oxygen interstitial in an amorphous Ta2O5 capacitor stack with TiN(001) electrodes and 5.2 additional O atoms per nm², 1.8 Å from the electrode's outer plane at interface 1, 8.6×10¹³ per cm² by HSE (remark: one site in one model; includes a wider rearrangement of the stack; not checked against measurements) → defect formation energy at the electrode Fermi level, referenced to O2 molecules -1.08 eV
HF-mediated Si–O bond scission in aqueous Si(OH)3-OSn(OH)3 (a molecular model of tin silicate), 3 further explicit waters, etchant at 1 mol/L, associative path by PBE0-D3(BJ)/SMD//B3LYP-D4 (remark: this method missed its lab check; the metal has fewer neighbors than in many solids, so may react far more easily than its film; the metal may hold too few waters; forms with a further bridge, which can be much lower, were left out) → Gibbs free energy of activation ΔG‡ at 25 °C for the greatest climb from the reactants or any previously reached minimum 64.6 kJ mol⁻¹, log10 of the Eyring rate constant per bond (s⁻¹) at 25 °C and 1 M etchant 1.5
Zn(C2H5)* + RuOF4* → Zn(C2H5)F* + RuOF3* on Ru(0001) by harmonic transition-state theory on RPBE//rev-vdW-DF2 → log10 of the backward rate constant in site⁻¹ s⁻¹ at 300 °C and unit coverages 8.9
W in place of one Si atom 0.3 Å below the Si-terminated C49-TiSi2(021) surface, axes a < c < b by rev-vdW-DF2 (remark: the real surface would probably be partly covered by its own adatoms) → vertical offset of W above the highest atoms of the clean substrate -0.38 angstrom, W displacement from the ideal lattice site 0.66 angstrom, d_min(W–Ti) 2.55 angstrom, d_min(W–Si) 2.58 angstrom, AIM atomic charge q_W -0.17 e, maximal displacement magnitude among host atoms 0.32 angstrom
β-Si3N4(0001) with 6.0 NH2 and 6.0 NH per nm², Cl atom (in Cl2H2NSi; bonded to Si; one of 2 alike) of the adsorbed product of the step N-SiCl3* + NH3 → N-SiCl2(NH2)* + HCl (earlier: SiCl4 binds at N-H and loses Cl as HCl), coverage 0.67 per nm² by r²SCAN ΔSCF on r²SCAN+rVV10 geometries (remark: not checked against measurements; the product may have lower forms) → Cl 2p3/2 XPS chemical shift referenced to the Cl atom bonded to Si in the free SiCl4 molecule -2.86 eV, initial-state part of BE(Cl 2p3/2) − BE(2p3/2 of Si-bonded Cl in SiCl4 gas) -1.87 eV, final-state contribution to the Cl 2p3/2 core-level shift relative to Cl bonded to Si in gas-phase SiCl4 -0.99 eV
polar orthorhombic (Pca21) HfO2 with Ba on 3.12% of the cation sites and compensating vacancies on 1.56% of the O sites, (001) film at -2% biaxial strain, one quasi-random Hf31BaO63 cell by r²SCAN+rVV10 (remark: not checked against measurements) → mean static relative permittivity at constant strain 19.8, ε⊥ (static, normal to the film plane, fixed strain) 21.5, mean electronic dielectric constant 4.73, long-axis (a) static dielectric constant, strain-clamped 17.8, static relative permittivity εr along the b axis at constant strain 20.2, static dielectric tensor component ε33 at fixed strain, with 3 along the polar axis c 21.5
gas-phase DEA reaction e⁻ + FeCl → Fe⁻ + Cl by PBE0-D3(BJ)//ωB97X-D3(BJ) (remark: not checked against measurements; a ground state's spin is unsure) → 0 K thermochemical limit for the reaction 3.45 eV
otherwise unpassivated Si(001)-(2×1) with Ge in the topmost layer, reaction SiH2* → Si* + H2(g) (elimination from an adsorbed fragment; the group's H leaves with one of its own H atoms) bridging the two atoms of one dimer (Ge and Ge), 2.36 nm² cell by r²SCAN+rVV10 → ΔE_ZPE of activation -0.10 eV, ZPE correction to the reaction energy, with separated products as the final state -0.16 eV
wurtzite GaN with Sr on 12.5% of the cation sites and Ti on 12.5% of the cation sites, stress-free, one quasi-random Ga36Sr6Ti6N48 cell, uniform polarization reversal through the layered hexagonal structure by r²SCAN+rVV10 (remark: not checked against measurements) → activation barrier for ferroelectric switching 351.8 meV per formula unit, ΔE between final and initial polarization states, E_final − E_initial, with dopants kept on their original sites -2.7 meV per formula unit, half the switched polarization along c 123.3 μC/cm2
amorphous InGaZnO_x (In/Ga/Zn molar ratio 2/1/1), In atom (bonded to 5 O at 2.11 to 2.25 Å), defect-free, quenched sample 7 by r²SCAN with semicore states (remark: such values missed their lab check, which had only other elements; a learned potential made the glass) → ¹¹⁵In nuclear quadrupole coupling constant (C_Q) -198 MHz
a-InGaZnO4, O atom (bonded to 2 In, 1 Ga and 1 Zn; 3.30 Å from the defect) at an O vacancy holding one H (charge -1; as H on metal; the missing O was bonded to 1 Ga and 3 Zn; nearest metals Zn at 1.8 Å, Zn at 1.9 Å, Zn at 2.0 Å, Ga at 3.0 Å and In at 3.3 Å) by r²SCAN (remark: not checked against measurements; a learned potential made the glass; it may ionize in a larger cell; metals trap two of the electrons, and in HSE06 such forms are almost never as stable as charge +1; without the cell's charged background, about 0.2 eV higher per unit of positive charge; with the core hole its sign may differ) → O 1s XPS binding energy shift (initial-state approximation) referenced to the mean of all O sites in the defect-free film 0.13 eV, initial-state O 1s core-level binding energy shift relative to the same atom in the defect-free structure -0.38 eV
the gas-phase reaction Rh(C5Me5)(CO)2 → Rh(C5Me5)(CO) + CO by ωB97M(2)//PBE0-D3(BJ) (remark: not checked against measurements; a ground state's spin is unsure) → ΔH_diss(298 K) of the bond 231.4 kJ mol⁻¹
zirconium(IV) oxide (ZrO2) (space group #137), Mn in an interstitial position (Mn(i)) by DD-RSH-CAM (remark: a lower state may be missing; less sure for a partly filled d or f shell; an unsure finite-size correction; the carriers may be the host's own; a charge may not be stable; this method missed its lab check) → transition level ε(+7/+6) measured from the VBM 0.91 eV, transition level ε(+7/+6) measured down from the CBM 5.76 eV
TiN(100) (clean surface), ZrCl4 adsorbed on a full inhibitor layer of butanethiol (bound by BuSH → C4H9S* + ½ H2; 5.6 per nm²), 1.78 nm² cell by optB88-vdW//r²SCAN+rVV10 (remark: not checked against measurements; the reference layer relaxed to a lower form) → energy change on adsorption of the intact molecule (negative if bound) -0.44 eV
(010)-oriented 180° domain boundary in polar orthorhombic HfO2, space group Pca2_1, with the tetragonal pattern reversed and the polar layers shifted by half a cell, strained across the polar axis by +1.5% along a and 0% along b by r²SCAN+rVV10 → average length of the bonds formed by Hf within a ferroelectric domain 2.151 angstrom, average hafnium bond length at the domain wall 2.151 angstrom, mean bond length lav of Hf at the top of the barrier to domain-wall motion 2.136 angstrom
dinickel silicide (Ni2Si) (space group #62), freestanding 0.18-nm-thick (010)-oriented thin film, 1 atomic layer, 300 K, current along [001] by r²SCAN (remark: not checked against measurements; magnetic here, unlike the bulk, perhaps spuriously) → width-normalised Sharvin conductance GSh/W 2.03 G₀/nm, area-normalized ballistic conductance 0.852 ×10¹⁵ S/m², ballistic conductance per unit area relative to bulk 1.41, relative conductivity σ/σ_bulk (constant-τ approximation, same τ for both) 1.70, majority-spin ballistic conductance fraction G_maj/(G_maj + G_min) 68 %
amorphous InGaZnO_x (In/Ga/Zn molar ratio 10/1/1), O atom (bonded to 3 In and 1 Zn at 1.98 to 2.22 Å), defect-free, quenched sample 3 by r²SCAN (remark: such values missed their lab check; a learned potential made the glass; the sign means little, as η is near 1) → nuclear quadrupole coupling constant C_Q of ¹⁷O -1.22 MHz, EFG asymmetry parameter η 0.96
single gas-phase pair of neutral Na and P atoms, lowest electronic state found, spin-unrestricted by scalar-relativistic PBE0 (remark: unlike r2SCAN's) → number of spin-up minus spin-down electrons with the atoms 0.15 Å apart 0.00
methylated amorphous SiO2 (a model of SiOCH), with 2.8 Si-CH3 and 1.4 OH per nm², inhibitor layer of butyltrihydroxysilane (bound by Si(nBu)(OH)3 → SiC4H11O3* + H*, opening a bond of the surface), 1.45 nm² cell, 0.7 molecules per nm² by r²SCAN+rVV10 (remark: one patch of a glass that a learned potential made; the slab may have a lower form) → average length of the O–Si bonds anchoring the molecules to the surface 1.62 angstrom, mean Bader charge of the largest adsorbed fragment of a molecule -0.83 e, Δμ per cell vs. the uninhibited surface (positive for positive end outward) 0.16 e Å
electron-impact polar dissociation of Re(OH) gas to OH⁻ + Re⁺ by r²SCAN-D4//ωB97X-D3(BJ) (remark: not checked against measurements; includes a large, rough spin-orbit shift) → 0 K thermochemical limit for the reaction 9.54 eV
CH2CH* dissociation to C2H2* + H* over the Ru/Si-terminated CsCl-type RuSi(110) slab by optB88-vdW//rev-vdW-DF2 (remark: not checked against measurements) → energy change of the surface reaction, each species adsorbed on its own 0.50 eV
displacement of H2O from [In(H2O)6]³⁺ by C3H3NS to form [In(C3H3NS)(H2O)5]³⁺ in aqueous solution, ligand, in any protonation state: thiazole by PBE0-D3(BJ)/SMD//B3LYP-D4 with 12 explicit outer waters (remark: the same calculation in ωB97M-V/SMD missed its lab check; the method's mean absolute error on like measurements is 2.2 log units) → log stability constant (log₁₀ K) at 25 °C 2.4
gas-phase dissociative ionization e⁻ + Si(nPr)Cl → Si(nPr)⁺ + Cl + 2 e⁻ by PBE0-D3(BJ)//ωB97X-D3(BJ) (remark: not checked against measurements) → 0 K thermochemical limit for the reaction 11.13 eV
amorphous InGaZnO_x (In/Ga/Zn molar ratio 2/1/3), In atom (neighbours O at 2.08, 2.08, 2.12, 2.15 and 2.33 Å; nearest metal Ga at 3.00 Å; 4.99 Å from the defect) at an O vacancy (charge +1; the missing O was bonded to 1 In and 2 Zn; nearest metals Zn at 1.5 Å, In at 2.0 Å, Zn at 2.6 Å, Zn at 3.3 Å and Zn at 3.4 Å) by r²SCAN (remark: not checked against measurements; a learned potential made the glass; it may ionize in a larger cell; this method's Ga and In couplings were 30 to 70% too small in two measured radicals; the isotropic part lacks core polarization; this form is never the stable one in HSE06) → ¹¹⁵In Fermi contact hyperfine coupling 103 MHz, A_min(¹¹⁵In) (hyperfine principal value of smallest magnitude) 101 MHz, ¹¹⁵In HFCC (intermediate-magnitude principal component) 102 MHz, largest-magnitude eigenvalue of the In-115 hyperfine matrix 107 MHz